Within BEEF-vdW on rev-vdW-DF2 geometries, an ordered monolayer of the carboxylic acid C7H5F9O2 (R-COOH → RCOO* + ½ H2, R = 1H,1H,2H,2H-perfluorohexyl) on clean Co(0001) (packing density 2.72 molecules/nm², 1 per supercell) (remark: not checked against measurements) is found to have a per-molecule reaction energy ΔE_r (from the uncoated surface and gaseous reactant, ΔE_r < 0 favorable) of -1.11 eV and a bare-surface work function Φ_0 of 5.14 eV.
Within HSE06, the (B_Si–C_N) defect complex in β-silicon nitride (3-fold Si-coordinated N site, mean distance 1.73 Å, total magnetic moment 0 μB for q = +2 and 1 μB for q = +1) (remark: such values missed their lab check) is found to have an emission linewidth at 0 K for electron capture by the +2 charge state of 0.60 eV.
Within rev-vdW-DF2, the band of the bend of CH bonded to two C and Hf (mixed with the C-C stretch of CH bonded to two C and Hf; the 3rd highest in wavenumber of 5 such; 2 modes per cell) at the reacting site before the step O-Hf(C5H5)(OH)2* + H2O → O-Hf(OH)3* + CpH (earlier: HfCp(NMe2)3 binds at O-H and loses NMe2 as HNMe2, then H2O replaces the grafted group's NMe2 with OH, releasing HNMe2 (twice)) on low-cristobalite SiO2(101) (single-silanol coverage: 4.9 nm⁻²) (1.6 nm² supercell) (remark: such values missed their lab check in r2SCAN+rVV10) is found to have an intensity-weighted band center in the harmonic approximation of 1005 cm⁻¹.
C interstitial in a stack of amorphous Al2O3 between two TiN(001) electrodes with 5.2 more O per nm² (1.9 Å from the outermost atomic plane of the electrode at interface 1, 8.6×10¹³ cm⁻²) was studied in r2SCAN (remark: one site in one model), where its Bader charge transfer from defect to electrode, in electrons gained by the electrode equals 0.67, its nearest-neighbor distance of the C atom, to O equals 1.140 Å and its net Bader charge of the C atom equals 1.01 e.
An O atom (of a hydroxyl; neighbours Ga at 1.88 Å (which has 4 O), Ga at 2.02 Å (5 O); H at 0.975 Å; 0.97 Å from the defect) at interstitial H (charge -1; as a hydroxyl; nearest metals Ga at 2.4 Å, Ga at 2.4 Å, In at 3.0 Å, In at 3.0 Å and Zn at 3.3 Å) in amorphous oxide with a metal composition of In:Ga:Zn = 3:1:1 was studied in HSE06 on r2SCAN geometries (remark: such values missed their lab check; a learned potential made the glass; metals trap two of the electrons, and in HSE06 such forms are almost never as stable as charge +1; includes a lasting rearrangement of the glass; the sign means little, as η is near 1), where its C_Q(¹⁷O) equals 6.86 MHz and its η_Q equals 0.81.
Within G0W0@ωB97X-D3(BJ)//ωB97X-D3(BJ), gaseous Cu(OMe) (name: methoxocopper) (remark: not checked against measurements) is found to have an electron binding energy of occupied level 7, numbered downward from the highest with degenerate levels taken together of 14.6 eV, an electron binding energy of occupied level 8, numbered downward from the highest with degenerate levels taken together of 20.9 eV and an electron binding energy of occupied level 9, numbered downward from the highest with degenerate levels taken together of 28.8 eV.
Within a mean-field microkinetic model on r2SCAN+rVV10//rev-vdW-DF2 (worse than guessing on published processes), Ru thermal ALD on the Ru(10-11) surface with Ru(acac)3 as the precursor and NH3 as the co-reactant (doses: 10 Pa for 2 s then 100 Pa for 10 s, with 5 s purges, acac: acetylacetonate) (remark: this model missed its lab check; the precursor already loosens a ligand as it lands; the model has no sink for the precursor's carbon, so any that stays limits growth; self-limited growth) is found to have a net growth per cycle (GPC) of Ru at 400 °C of 1.2 atoms/nm².
A surface Hf atom (bonded to 7 O and F; 5.5 Å below the adsorbate-free surface's top heavy atom) beside intact adsorbed AlEt3 on fluorinated m-HfO2(-111) slab with 18.3 F atoms per nm² of surface (θ = 0.76 nm⁻²) was studied in PBEsol ΔSCF on r2SCAN+rVV10 geometries (remark: its lab check passed, but had no case like this; the surface is metastable, as it has a lower form; partly dissociated, with a bond stretched by over 18%; its calibration, in a metal, may not carry over; a bond of the surface opens; less sure for a transition metal in a compound), where its Hf 4f7/2 binding energy (referenced to the vacuum level of the adsorbate-free surface, calibrated to one measured line) equals 23.34 eV.
In on Ga's site next to Li on Ga's site in wurtzite GaN (space group P63mc) (charge -2, Cs symmetry, local vibrational mode: the 8th highest of 9, in a phonon gap) was studied in r2SCAN (remark: its lab check passed, but had no case like this), where its harmonic isotope shift for ⁷Li → ⁶Li substitution at the defect Li site equals 8.2 cm⁻¹.
The Ta_C defect in 4H-silicon carbide (space group P63mc) (4H crystal, defect of charge +2 and spin 2S = 1, Ta sitting off the k-type C lattice site) was studied in HSE06 (remark: from a small supercell, whose images affect the defect strongly), where its Ta self-force constant along the softest principal axis equals 16.3 eV/Å², its Ta self-force constant in the principal direction of intermediate stiffness equals 23.9 eV/Å² and its Ta self-force constant along the stiffest principal axis equals 36.0 eV/Å².
the gas-phase oxidative addition Pt(CH3)2 + H2S → PtH(CH3)2(SH) was studied in transition-state theory with Eckart tunneling on ωB97M-V//ωB97X-D3(BJ) (remark: this method missed its lab check on rates; overstated, as the saddle lies below the reactants; may be far slower at low pressure), where its log₁₀ reaction probability per collision (100 °C, high-pressure limit) equals -0.1, its log₁₀ reaction probability per collision (200 °C, high-pressure limit) equals -0.6, its log₁₀ reaction probability per collision (300 °C, high-pressure limit) equals -1.2 and its log₁₀ reaction probability per collision (400 °C, high-pressure limit) equals -1.5.
An ordered monolayer of the alcohol C8H18O (R-OH → RO* + H*, R = octyl, H* on a surface anion) on bare AlN(10-10) (2.59 molecules per nm², 2 per cell) was studied in BEEF-vdW on rev-vdW-DF2 geometries (remark: this kind of calculation missed its lab check; such changes were mostly too negative), where its vacuum level shift ΔE_vac on coating, excluding band bending equals -0.27 eV.
A Zn atom (bonded to 4 O; 3.63 Å from the defect) at interstitial H (charge -1; as H on metal; nearest metals Ga at 1.7 Å, Zn at 1.7 Å, Ga at 2.5 Å, In at 3.5 Å and In at 3.6 Å) in amorphous In-Ga-Zn oxide (In:Ga:Zn = 2:3:1) was studied in r2SCAN (remark: not checked against measurements; a learned potential made the glass; usually not the lowest form at this charge; includes a lasting rearrangement of the glass; without the cell's charged background, about 0.2 eV higher per unit of positive charge; with the core hole its sign may differ), where its ΔE_B(Zn 1s, initial state) with respect to the pristine-film Zn average equals -0.10 eV and its initial-state Zn 1s core-level shift (CLS) from the same atom's binding energy in the pristine structure equals 0.07 eV.
Within r2SCAN+rVV10, the etch step (*Ge)2(*GeH)Ge(OH) + HCl(g) → (*Ge)(*GeH)GeCl(OH) + *GeH (HCl breaking the Ge-Ge back bond) on Ge(100)-(2×1) surface with one OH and one H per dimer (all OH on the same side of the dimer row) (the Ge atom with initial neighbours O 1.80 Å, Ge 2.44 Å, Ge 2.45 Å, Ge 2.52 Å, cleaving its 2.45 Å bond, 1.28 nm² slab cell) is found to have a zero-point vibrational energy (ZPVE) contribution to the reaction energy from isolated reactants to product of 0.04 eV.
The ligand transfer F* + SiCl2(CH3)2 → Cl* + SiFCl(CH3)2, which hands Cl to the added Zn atom (originally bonded to 5 F) on ZnF2(110) + 1 ZnF2 unit (surface unit cell of 1.65 nm²) was studied in RPBE//r2SCAN+rVV10 (remark: r2SCAN+rVV10 missed its lab check on barriers; the product has a lower form), where its highest overall barrier between any state and a later state, with the desorption step counted equals 0.75 eV.
A C atom (in CH2O; bonded to 2 H and O, and to Rh of the surface) of the adsorbed product of the step OMe* → H2C=O* + H* (earlier: OMe is adsorbed alone) on clean Rh(111) (θ = 1.01 nm⁻²) was studied in RPBE ΔSCF on r2SCAN+rVV10 geometries (remark: the product may have lower forms), where its C 1s binding energy (referenced to the Fermi level, calibrated to one measured line) equals 284.49 eV.
The (Al_Zr–C_O) defect complex in monoclinic zirconium dioxide (space group P21/c) (charge 0, spin 1/2, on the O site with 3 Zr at a mean 2.09 Å, about C1 symmetry, nucleus: C with 1 O at 1.45 Å, 1 Al at 1.95 Å and 2 Zr at 2.22 to 2.78 Å, part of the defect and with the most spin) was studied in HSE06 (remark: this charge is never the stable one), where its ¹³C hyperfine A-tensor eigenvalue closest to zero equals 14.2 MHz, its intermediate-magnitude principal value of the ¹³C hyperfine tensor equals 22.2 MHz, its ¹³C hyperfine principal value A_zz (largest in magnitude) equals 215 MHz and its core-polarization contribution to the ¹³C isotropic hyperfine coupling constant equals -75.9 MHz.
Within r2SCAN, a vacancy on the P site near the interface of HfO2 and In-terminated InP (001) (8.0 Å into the InP from interface 1, the upper cation-terminated (001) face of InP against HfO2, at a site bonded to 4 In, Fermi level at the VBM of InP, against black P) (remark: one site in one model; not checked against measurements) is found to have a formation energy, charge state 0 of 2.86 eV and a formation energy, charge state -1 of 3.54 eV.
Within HSE06, the P_Al defect in ordered AlSb0.125As0.875 (space group F-43m) (ordered alloy, 16e Wyckoff site, mixed As3Sb1 coordination shell, average bond length 2.49 Å) is found to have an emission linewidth at 300 K for electron capture by the +2 charge state of 0.27 eV.
The removal of one surface atom as TiCl4(g) on HCl-adsorbed anatase TiO2(001) (5.5 HCl/nm², initially bare) (surface unit cell of 1.28 nm²) was studied in r2SCAN+rVV10 (remark: not checked against measurements; a rebuilt layer, which a real surface needn't reach; an upper bound; the starting surface has a lower form), where its removal energy of the most easily removed site found, with surface species providing any ligands equals 3.59 eV.
Within B3LYP-D4/C-PCM, the second intermediate along the pathway by which H3PO4 breaks the Ga–P bond of Ga(OH)2(H2O)-PH2 (a cluster representing GaP) in water (1 further explicit water, etchant at 1 mol/L, a path on which the metal first binds the new group; at this point: with the bond whole and a new group other than water on the metal) is found to have a Ga–P distance to the leaving group of 2.419 Å.
Within r2SCAN+rVV10, the surface of amorphous Al2O3, initially clean, with HBr adsorbed at an areal density of 0.9 nm⁻² (surface unit cell of 1.11 nm²) (remark: a rebuilt layer, which a real surface needn't reach; from a provisional projection; one patch of a glass that a learned potential made) is found to have a bond-averaged Br-Al ICOHP for added Br atoms with Al coordination number 1 of -7.18 eV and a mean Br-Al bond order (ICOBI) for added Br bonded to 1 Al of 0.95.
Within RPBE on r2SCAN geometries, Fe impurity in MoC (molybdenum monocarbide) (space group P-6m2) (rich limits from the elemental reference phases or the onset of spontaneous vacancy formation, neglecting secondary compound phases) (remark: the same calculation in r2SCAN missed its lab check; this route is in doubt) is found to have an activation energy for C-vacancy-mediated diffusion at equilibrium under Mo-rich conditions, referenced to the most stable site of 5.96 eV and an equilibrium activation energy for diffusion by the C vacancy mechanism, relative to its most stable site (C-rich limit) of 7.06 eV.
CH4 adsorbed on bare rutile GeO2(110) (coverage 0.93 per nm², intact) was studied in r2SCAN+rVV10 (remark: depends on the slab's thickness), where its adsorption energy, defined as E(adsorbate/surface) − E(surface) − E(free adsorbate) equals -0.30 eV.
Within r2SCAN ΔSCF on HSE06 geometries, an In atom (bonded to 6 O at 2.07 to 2.43 Å; bonded to the added O; 5.6 Å into the amorphous InGa3Zn2O8 from the other interface) at interstitial O (charge 0; 6.4 Å into the amorphous InGa3Zn2O8 from the interface) in a stack of a-Al2O3 on a-InGa3Zn2O8 (remark: atoms' shifts narrowly missed their lab check; one small model of the interface; includes a wider rearrangement of the stack; atoms move off their sites) is found to have an In 3d chemical shift relative to the same atom in the absence of the defect of 0.11 eV.
Within r2SCAN + T-matrix and Boltzmann transport, the Pb_Ga defect in ZnInGaO4 (indium gallium zinc oxide) (space group R3m) (ordered host, defect charge +1, defect density 1E20/cm³, carrier scattering of phonons omitted, direction-averaged) (remark: this method missed its lab check on dopants that give free carriers; the defect's scattering is probably a little low; the real, disordered material conducts heat much less well) is found to have a phonon thermal conductivity at 300 K with defect-induced force-constant changes but no mass difference of 21.9 W/mK.
Within RPBE, N migration along the coincidence-lattice interface of Rh(111) with Si-terminated 3C-SiC(111) (surface cell ratio 4:3, misorientation 30°, ε1 = 0.7% and ε2 = 0.7% in SiC) (remark: the same calculation in r2SCAN missed its lab check; an idealized interface) is found to have an E(substitutional N) − E(most stable N state there) of 1.06 eV and an interstitial N energy relative to the most stable N site there of 0.00 eV.
gaseous Si(nPr)(OMe)3 (name: trimethoxy(propyl)silane) was studied in binary-encounter-Bethe (BEB) theory on Hartree-Fock orbitals with an ωB97M-V threshold (remark: this method missed its lab check), where its maximum total electron-impact ionization cross section equals 22.9 Å².
A Zn atom (bonded to 4 O; 3.78 Å from the defect) at an O vacancy holding one H (charge +1; as H on metal; the missing O was bonded to 1 In and 3 Zn; nearest metals Zn at 1.8 Å, Zn at 1.8 Å, Zn at 2.0 Å, In at 2.4 Å and Ga at 3.6 Å) in amorphous oxide with a metal composition of In:Ga:Zn = 1:1:4 was studied in r2SCAN (remark: such values missed their lab check; a learned potential made the glass), where its ⁶⁷Zn quadrupole coupling constant (C_Q) equals -22.2 MHz and its η_Q equals 0.75.
The etch step (*Si)(*SiH)SiBr2 + Br(g) → (*SiH)SiBr3 + *Si• (Br• breaking the Si-Si back bond; once the site has reacted with 1 HBr) on (110) surface of silicon with one H atop every top-layer Si atom (surface unit cell of 1.25 nm²) was studied in rev-vdW-DF2//r2SCAN+rVV10 (remark: not checked against measurements; without the halogen atom's spin-orbit coupling), where its energy of reaction, separated reactants to product equals -2.64 eV.
A C atom (in C4H10AlO; bonded to 3 H and Al) of reacted AlMe2(OiPr) (split into C4H10AlO (on Ge and Si) and CH3 (on Si)) on clean Si0.5Ge0.5(100)-p(2×2) with buckled dimers (θ = 0.82 nm⁻²) was studied in HSE06 ΔSCF on r2SCAN+rVV10 geometries (remark: not checked against measurements; one random arrangement of the alloy; other products may be lower), where its C 1s core-level shift (CLS) referenced to C coordinated by 3 H and Al in the free Al(CH3)2(OiPr) molecule equals -0.74 eV.
the aqueous cleavage of the Ge-Ge bond of Ge(OH)2-Ge on an edge of a ten-atom cage cut from germanium and capped with H, as on a (100) face (a cluster model of germanium) by OH⁻ (3 further explicit waters, etchant at 1 mol/L, associative path) was studied in LC-ωPBE-D3(BJ)/SMD//B3LYP-D4 (remark: this method missed its lab check), where its ΔG(separated reactants → product complex) at 25 °C equals 21.7 kJ mol⁻¹.